DFT results

r2SCAN predicts that La2Rh3IrSi4 [P-4m2] has a mean La Bader volume of 20.2 Å³, a mean Rh Bader volume of 18.8 Å³, a mean Ir Bader volume of 22.1 Å³ and a mean Si Bader volume of 14.4 Å³.
r2SCAN gives Mg3RuAg2In3 [P-62m] a mean Mg Bader volume of 6.8 Å³, a mean Ru Bader volume of 24.2 Å³, a mean Ag Bader volume of 28.8 Å³ and a mean In Bader volume of 24.4 Å³.
r2SCAN predicts that Fe2Rh5Ir2 [P-1] has a mean Fe Bader volume of 9.8 Å³, a mean Rh Bader volume of 14.1 Å³ and a mean Ir Bader volume of 16.0 Å³.
r2SCAN predicts that La5Mg4Ga4 [I4/m] has a mean La Bader volume of 28.4 Å³, a mean Mg Bader volume of 10.7 Å³ and a mean Ga Bader volume of 40.5 Å³.
r2SCAN predicts that AgAsO3 [R-3] has a mean Ag Bader volume of 17.6 Å³, a mean As Bader volume of 6.0 Å³ and a mean O Bader volume of 12.0 Å³.
r2SCAN+U gives Na3FeO3 [Cc] a mean Na Bader volume of 9.1 Å³, a mean Fe Bader volume of 10.1 Å³ and a mean O Bader volume of 19.5 Å³.
r2SCAN+rVV10 gives Na3TaSeS3 [R3m] a mean Na Bader volume of 11.0 Å³, a mean Ta Bader volume of 15.2 Å³, a mean Se Bader volume of 48.3 Å³ and a mean S Bader volume of 41.7 Å³.
r2SCAN+rVV10 gives Cs2SnNb6Cl18 [R-3] a mean Cs Bader volume of 34.9 Å³, a mean Sn Bader volume of 22.0 Å³, a mean Nb Bader volume of 13.8 Å³ and a mean Cl Bader volume of 27.4 Å³.